Ba2SnS3F2 (Pnma) by r²SCAN → electron polaron mass 1.9 m_e
half-Heusler ErNiSb (F-43m) by r²SCAN → electron polaron mass 0.71 m_e
CdIn2GeN4 (I-42m) by r²SCAN → electron polaron mass 0.081 m_e
BiRuS (P21/c) by r²SCAN → electron polaron mass 0.52 m_e